PBEsol gives diffusion of the pair of substitutional Cu and a vacancy on Si sites along the (103)[010] symmetric tilt grain boundary in C11b WSi2 (remark: not checked against measurements) a segregation energy from the same defect in bulk WSi2 (negative if bound) of -2.24 eV.